Calculated properties

| compound | symmetry | case | theory | longest O bond length in the first coordination shell [Å] | average Poisson strain [%] |
|---|---|---|---|---|---|
| Cd₄OS₃ | Pmn2₁ | uniaxially strained by -3% along [100] | DFT-HSE06 | 2.224 | 1.068 |